First-principles data

Formula, Symmetry, Case, Theory, Remark, Result
BiRh3Mg3, No. 166, "As_Bi center, 1/4 substitution", r²SCAN+rVV10, -, N(E) within ~0.4 eV of E_F 0.412 states/eV per atom
Al2HfSr3O9, No. 164, -, mBEEF, -, N(E) within ~0.4 eV of E_F 0.560 states/eV per atom
ReMo3S6Se2, No. 44, "vanadium substitutional on Mo (next to 6 S), 1/6 substitution", r²SCAN+D3(BJ)-ATM, -, N(E) within ~0.4 eV of E_F 0.244 states/eV per atom
Ag2K3F7, No. 68, "Au_Ag center, 1/4 substitution", DFT-r2SCAN, "doubtful: the average over energy may be far from the value at the Fermi level itself, and can even change the other way", N(E) within ~0.4 eV of E_F 0.231 states/eV per atom
Ba2CuO3, Immm, -, DFT-r2SCAN, -, N(E) within ~0.4 eV of E_F 0.125 states/eV per atom
AuFe4Zr, No. 216, "Mn_Fe center, 1/16 substitution", DFT-r2SCAN, -, N(E) within ~0.4 eV of E_F 0.655 states/eV per atom; electron spin polarization in an energy window around E_F -45.95 %; net spin magnetisation per cell 37.26 Bohr magnetons; maximum local spin moment 3.250 Bohr magnetons
Ti4Zr3N7, No. 166, -, DFT-PBEsol, -, N(E) within ~0.4 eV of E_F 0.371 states/eV per atom; shear modulus (VRH average) 178.2 GPa; VRH Young's modulus 441.2 GPa; C11 498.8 GPa; C12 143.2 GPa; C13 190.1 GPa
In2RhY6, No. 189, -, DFT (LDA), -, N(E) within ~0.4 eV of E_F 1.364 states/eV per atom